First-principles data

According to r2SCAN+rVV10, a surface O atom (bonded to Si, and to Si of the adsorbate; level with the adsorbate-free surface's top heavy atom) beside the adsorbed product of the step O-SiMe2(NMe2)* + HCOOH → O-SiMe2(O2CH)* + HNMe2 (earlier: SiMe2(NMe2)2 binds at O-H and loses NMe2 as HNMe2) on α-cristobalite SiO2(101) with 4.9 Q³ silanols/nm² (coverage = 0.61/nm2) (remark: the product may have lower forms) has an oxygen–silicon bond length of 1.61 Å and an O(surface)-Si(adsorbate) bond distance of 1.62 Å.